Simulation summary

compound	symmetry	system	functional	remark	largest spin moment on one atom [μB]
cubic NaMnH₃	#221	-0.75% isotropic strain within the (111) plane	PBE	not the ground state	3.669